First-principles data

compound  space group  system  functional  remark  substitution energy [eV]
nickel indium phosphide (Ni8In2P)  No. 123  Se_P, substitution level 1/4  HSE  -  1.45
V4C2PS  No. 187  B_C, substitution level 1/8  r²SCAN+D3(BJ)-ATM  -  0.12
Zr2Zn3Al3  Pmmm  Hf substituting for Zr, 1 in 8  r²SCAN+SOC  doubtful: it includes the strain energy of another functional's geometry  0.37
Ag12Ga3Sn  P4/mmm  Si substituting for Ga (site 2 of 2), 1 in 6  r²SCAN+SOC  doubtful: it includes the strain energy of another functional's geometry  0.87
Sr2AgCu3As4  C222  Au substituting for Cu (4-fold site), 1 in 9  r²SCAN  -  -0.10
Ba2CoZnN  P4/mmm  Mg substituting for Co, 1 in 6  r²SCAN  -  0.34
yttrium tungsten nitride (YWN2)  No. 62  C_N (next to 3 W and 3 Y), substitution level 1/16  LDA  doubtful: it includes the strain energy of another functional's geometry  2.44
barium zirconium oxide (BaZrO3)  No. 74  Bi_Zr, substitution level 1/8  HSE  doubtful  9.13